Computed values

compound	space group	method	remark	formation energy referenced to the Imm2 phases of PbSi4 and PbGe4 [meV per atom]
orthorhombic Ge5Pb2Si3	Imm2, no. 44	DFT (LDA)	doubtful: it includes the strain energy of another functional's geometry	-1.710